r²SCAN gives YLuNb2O8 (I-4) (remark: doubtful: the cell and its end members may not have kept one structure) a mixing enthalpy with respect to I41/a YNbO4 and I41/a LuNbO4 of 0.971 meV atom⁻¹.